Compound & Symmetry & Case & Method & Remark & Result \\
\hline
Ta$_{2}$CN(110) surface & Cmc2$_{1}$ & 8.2 Å thin film & rev-vdW-DF2 & - & density of states N(E) averaged over approximately E$_{F}$ ± 0.2 eV 0.431 states/eV per atom \\
2H-NbSe$_{2}$ & P6$_{3}$/mmc & neutral Nb vacancy, 24-atom simulation cell, Se-rich chemical potentials & SCAN & doubtful: it includes the strain energy of another functional's geometry & defect formation energy 1.62 eV \\